In3Al2BN6 [Cm, monoclinic] by SevenNet-0 (machine-learned potential) -> average volume per atom 12.4 Å3/atom